{"formula": "SiClF₃* on NiSi(010) (Ni/Si termination, cell with b < a < c)", "xc": "rev-vdW-DF2", "zero-point energy change on adsorption [eV]": 0.02, "net Bader charge on the adsorbate [e]": -0.06, "work function change on adsorption (one adsorbate per 1.16 nm²) [eV]": -0.02, "highest harmonic wavenumber of the adsorbate [cm-1]": 962}